Calculated properties

* Al₈Cu₄Y [I4/mmm, #139]: r²SCAN first moment of the normalized yttrium partial phonon density of states 151 cm^-1, first moment of the normalized copper partial phonon density of states 152 cm^-1, first moment of the normalized aluminum partial phonon density of states 262 cm^-1
* GdO₈RbW₂ [C2/c, #15]: r²SCAN first moment of the normalized rubidium partial phonon density of states 98 cm^-1, first moment of the normalized gadolinium partial phonon density of states 131 cm^-1, first moment of the normalized tungsten partial phonon density of states 202 cm^-1, first moment of the normalized oxygen partial phonon density of states 462 cm^-1
* LaFe4P12 [Im-3]: r²SCAN first moment of the normalized lanthanum partial phonon density of states 114 cm^-1, first moment of the normalized iron partial phonon density of states 287 cm^-1, first moment of the normalized phosphorus partial phonon density of states 320 cm^-1
* FeLiO₆Si₂ pyroxene [P2₁/c, #14]: r2SCAN+U first moment of the normalized lithium partial phonon density of states 324 cm^-1, first moment of the normalized iron partial phonon density of states 256 cm^-1, first moment of the normalized silicon partial phonon density of states 590 cm^-1, first moment of the normalized oxygen partial phonon density of states 512 cm^-1
* Ba₂BiInS₅ [Cmc2₁, #36]: r2SCAN+rVV10 first moment of the normalized barium partial phonon density of states 87 cm^-1, first moment of the normalized bismuth partial phonon density of states 81 cm^-1, first moment of the normalized indium partial phonon density of states 123 cm^-1, first moment of the normalized sulfur partial phonon density of states 207 cm^-1
* InMn₂O₆Sc [R3, #146]: r2SCAN+U first moment of the normalized manganese partial phonon density of states 268 cm^-1, first moment of the normalized scandium partial phonon density of states 280 cm^-1, first moment of the normalized indium partial phonon density of states 166 cm^-1, first moment of the normalized oxygen partial phonon density of states 418 cm^-1
* Sr2FeSbO6 [P21/c]: r2SCAN+U first moment of the normalized strontium partial phonon density of states 132 cm^-1, first moment of the normalized iron partial phonon density of states 249 cm^-1, first moment of the normalized antimony partial phonon density of states 252 cm^-1, first moment of the normalized oxygen partial phonon density of states 399 cm^-1
* Ba₃CoO₉Sb₂ [P3̄m1, #164]: r2SCAN+U first moment of the normalized barium partial phonon density of states 114 cm^-1, first moment of the normalized cobalt partial phonon density of states 189 cm^-1, first moment of the normalized antimony partial phonon density of states 236 cm^-1, first moment of the normalized oxygen partial phonon density of states 378 cm^-1
* Ag₂O₄P [I4/mmm, #139]: r²SCAN first moment of the normalized silver partial phonon density of states 104 cm^-1, first moment of the normalized phosphorus partial phonon density of states 585 cm^-1, first moment of the normalized oxygen partial phonon density of states 456 cm^-1
* YAlTe2 [Pm]: r2SCAN+rVV10 first moment of the normalized yttrium partial phonon density of states 132 cm^-1, first moment of the normalized aluminum partial phonon density of states 215 cm^-1, first moment of the normalized tellurium partial phonon density of states 106 cm^-1
* FeF₃ (iron(III) fluoride) [Fd3̄m, #227]: r2SCAN+U first moment of the normalized iron partial phonon density of states 279 cm^-1, first moment of the normalized fluorine partial phonon density of states 300 cm^-1
* CH₅ClNO₃PZn [P2₁/c, #14]: r2SCAN+rVV10 first moment of the normalized nitrogen partial phonon density of states 710 cm^-1, first moment of the normalized hydrogen partial phonon density of states 1738 cm^-1, first moment of the normalized zinc partial phonon density of states 178 cm^-1, first moment of the normalized carbon partial phonon density of states 801 cm^-1, first moment of the normalized phosphorus partial phonon density of states 620 cm^-1, first moment of the normalized oxygen partial phonon density of states 494 cm^-1
* Se₄SiZn₂ [I4̄2m, #121]: r²SCAN first moment of the normalized zinc partial phonon density of states 143 cm^-1, first moment of the normalized silicon partial phonon density of states 368 cm^-1, first moment of the normalized selenium partial phonon density of states 154 cm^-1
* Mg₂S₃Sr [P3̄m1, #164]: r²SCAN first moment of the normalized strontium partial phonon density of states 134 cm^-1, first moment of the normalized magnesium partial phonon density of states 198 cm^-1, first moment of the normalized sulfur partial phonon density of states 219 cm^-1
* higher manganese silicide Mn₄Si₇: r²SCAN first moment of the normalized manganese partial phonon density of states 301 cm^-1, first moment of the normalized silicon partial phonon density of states 328 cm^-1
* Mn₄O₈Sr [C2/m, #12]: r2SCAN+U first moment of the normalized strontium partial phonon density of states 118 cm^-1, first moment of the normalized manganese partial phonon density of states 311 cm^-1, first moment of the normalized oxygen partial phonon density of states 464 cm^-1